Simulation summary

ScZr3N (Pm-3m)
functional: MS-PBEl
density of electronic states g(E) within roughly 0.4 eV on either side of the Fermi level: 0.892 states/eV per atom

Sc3Pt2In (P4/mmm)
functional: HSE
calculated electronic band gap: 0.0 eV